Computed values

Calculations on the 98 O atoms in a-In–Ga–Zn–O with cation ratio In:Ga:Zn = 3:1:1 (non-defective cell, melt-quench realization 1) with r2SCAN (remark: such values missed their lab check; a learned potential made the glass) yield a ¹⁷O C_Q magnitude averaged over all sites of 3.20 MHz, a mean absolute ¹⁷O C_Q of the 37 OM3 sites (M = metal) of 4.45 MHz and a mean absolute ¹⁷O C_Q of the 61 OM4 sites (M = metal) of 2.45 MHz. With HSE06 on r²SCAN geometries, we obtain for underdense amorphous InGaZnO4 of density 5.53 g/cm³ (no defects) (remark: such values missed their lab check; a learned potential made the glass) a ¹⁷O C_Q magnitude averaged over sites and over 8 quenched models of 4.04 MHz, a ¹⁷O NMR quadrupolar coupling C_Q (mean absolute value, minimum over 8 melt-quench models) of 3.88 MHz, a largest site-averaged ¹⁷O C_Q magnitude among 8 quenched models of 4.18 MHz, a scatter (1σ) of the mean size of the quadrupole coupling C_Q of ¹⁷O (over 8 quenched samples) of 0.13 MHz, a mean size of the quadrupole coupling C_Q of ⁶⁷Zn (mean over 8 quenched samples) of 24.4 MHz and a mean size of the quadrupole coupling C_Q of ⁶⁷Zn (lowest of 8 quenched samples) of 21.9 MHz. With LAK on r²SCAN geometries, we obtain for the 96 O atoms in amorphous Ga-Zn oxide (Ga:Zn = 2:1) (defect-free, quenched sample 1) (remark: such values missed their lab check; a learned potential made the glass) a ¹⁷O C_Q magnitude averaged over all sites of 4.46 MHz, a mean absolute ¹⁷O C_Q of the 78 OM3 sites (M = metal) of 4.80 MHz and a mean absolute ¹⁷O C_Q of the 17 OM4 sites (M = metal) of 2.88 MHz. Calculations on the 90 O atoms in amorphous ternary oxide containing indium and zinc in a mole ratio of 1 to 1 (non-defective cell, melt-quench realization 2) with r2SCAN (remark: such values missed their lab check; a learned potential made the glass) yield a ¹⁷O C_Q magnitude averaged over all sites of 2.67 MHz, a mean absolute ¹⁷O C_Q of the 15 OM3 sites (M = metal) of 4.56 MHz and a mean absolute ¹⁷O C_Q of the 75 OM4 sites (M = metal) of 2.29 MHz. Calculations on the 96 O atoms in amorphous In-Ga-Zn oxide (In:Ga:Zn = 4:2:3) (defect-free, quenched sample 2) with r²SCAN with semicore states (remark: such values missed their lab check; a learned potential made the glass) yield a ¹⁷O C_Q magnitude averaged over all sites of 3.61 MHz, a mean absolute ¹⁷O C_Q of the 40 OM3 sites (M = metal) of 4.89 MHz and a mean absolute ¹⁷O C_Q of the 56 OM4 sites (M = metal) of 2.69 MHz. Calculations on the 99 O atoms in a-In–Ga–Zn–O with cation ratio In:Ga:Zn = 1:2:1 (non-defective cell, melt-quench realization 4) with r²SCAN with semicore states (remark: such values missed their lab check; a learned potential made the glass) yield a ¹⁷O C_Q magnitude averaged over all sites of 4.35 MHz, a mean absolute ¹⁷O C_Q of the 65 OM3 sites (M = metal) of 5.19 MHz and a mean absolute ¹⁷O C_Q of the 33 OM4 sites (M = metal) of 2.64 MHz. With r²SCAN with semicore states, we obtain for the 90 O atoms in a-In–Ga–Zn–O with cation ratio In:Ga:Zn = 5:1:6 (non-defective cell, melt-quench realization 4) (remark: such values missed their lab check; a learned potential made the glass) a ¹⁷O C_Q magnitude averaged over all sites of 3.05 MHz, a mean absolute ¹⁷O C_Q of the 23 OM3 sites (M = metal) of 4.43 MHz and a mean absolute ¹⁷O C_Q of the 65 OM4 sites (M = metal) of 2.61 MHz. With HSE06 on r²SCAN geometries, we obtain for the 96 O atoms in amorphous In-Ga-Zn oxide (In:Ga:Zn = 5:1:3) (defect-free, quenched sample 2) (remark: such values missed their lab check; a learned potential made the glass) a ¹⁷O C_Q magnitude averaged over all sites of 3.26 MHz, a mean absolute ¹⁷O C_Q of the 31 OM3 sites (M = metal) of 4.79 MHz, a mean absolute ¹⁷O C_Q of the 61 OM4 sites (M = metal) of 2.58 MHz and a mean absolute ¹⁷O C_Q of the 4 OM5 sites (M = metal) of 1.82 MHz. With r2SCAN, we obtain for an amorphous ternary oxide containing indium and zinc in a mole ratio of 1 to 3 (no defects) (remark: such values missed their lab check; a learned potential made the glass) a ¹⁷O C_Q magnitude averaged over sites and over 4 quenched models of 2.41 MHz, a ¹⁷O NMR quadrupolar coupling C_Q (mean absolute value, minimum over 4 melt-quench models) of 2.33 MHz, a largest site-averaged ¹⁷O C_Q magnitude among 4 quenched models of 2.58 MHz, a scatter (1σ) of the mean size of the quadrupole coupling C_Q of ¹⁷O (over 4 quenched samples) of 0.12 MHz, a mean size of the quadrupole coupling C_Q of ⁶⁷Zn (mean over 4 quenched samples) of 20.6 MHz and a mean size of the quadrupole coupling C_Q of ⁶⁷Zn (lowest of 4 quenched samples) of 19.7 MHz. Calculations on the 102 O atoms in amorphous In-Zn oxide (In:Zn = 5:1) (defect-free, quenched sample 1) with HSE06 on r²SCAN geometries (remark: such values missed their lab check; a learned potential made the glass) yield a ¹⁷O C_Q magnitude averaged over all sites of 3.19 MHz, a mean absolute ¹⁷O C_Q of the 26 OM3 sites (M = metal) of 5.12 MHz, a mean absolute ¹⁷O C_Q of the 71 OM4 sites (M = metal) of 2.59 MHz and a mean absolute ¹⁷O C_Q of the 5 OM5 sites (M = metal) of 1.65 MHz. Calculations on the 98 O atoms in a-In–Ga–Zn–O with cation ratio In:Ga:Zn = 2:2:1 (non-defective cell, melt-quench realization 6) with HSE06 on r²SCAN geometries (remark: such values missed their lab check; a learned potential made the glass) yield a ¹⁷O C_Q magnitude averaged over all sites of 4.30 MHz, a mean absolute ¹⁷O C_Q of the 60 OM3 sites (M = metal) of 4.94 MHz and a mean absolute ¹⁷O C_Q of the 38 OM4 sites (M = metal) of 3.29 MHz. Calculations on amorphous In-Ga-Zn oxide (In:Ga:Zn = 2:1:2) (defect-free) with r2SCAN (remark: such values missed their lab check; a learned potential made the glass) yield a ¹⁷O C_Q magnitude averaged over sites and over 4 quenched models of 3.17 MHz, a ¹⁷O NMR quadrupolar coupling C_Q (mean absolute value, minimum over 4 melt-quench models) of 3.04 MHz, a largest site-averaged ¹⁷O C_Q magnitude among 4 quenched models of 3.37 MHz, a scatter (1σ) of the mean size of the quadrupole coupling C_Q of ¹⁷O (over 4 quenched samples) of 0.14 MHz, a mean size of the quadrupole coupling C_Q of ⁶⁷Zn (mean over 4 quenched samples) of 21.6 MHz and a mean size of the quadrupole coupling C_Q of ⁶⁷Zn (lowest of 4 quenched samples) of 19.5 MHz.